When the beryllium mercury telluride BeHg3Te4 (space group P-4m2, no. 115) is calculated with PBEsol+D3(BJ), the compression modulus is 51 GPa.
When the thallium rubidium mercury telluride TlRbHgTe (space group F-43m, no. 216) is calculated with SCAN, the volume is 36 Å³/atom.
We ran RPA@r²SCAN on K2PdS2 (space group Immm) and found that its ΔH_f is -1.1 eV/atom.
We ran PBEsol on Pb2CdSn3S6 (space group C2/m) and found that its volume is 24 Å³/atom.
We ran HSE06 on the La-Ir-Ni-Pd compound La4Ir4NiPd (space group C2/m, no. 12) and found that its theoretical bandgap energy is 0.0 eV.
We ran PBEsol on indium(I) oxide (space group P6_3mc, no. 186) (on the lattice of Sc2O) and found that its lowest optical phonon frequency at Γ (imaginary shown as negative) is 55.49 cm^-1.
We ran revM11 on the magnesium cadmium zinc telluride MgCd2ZnTe4 (space group P-42m, no. 111) and found that its theoretical bandgap energy is 5.9 eV.
We ran HSE06 on TaSi3C4 (space group R3m, no. 160) and found that its ΔH_f is -0.1 eV/atom.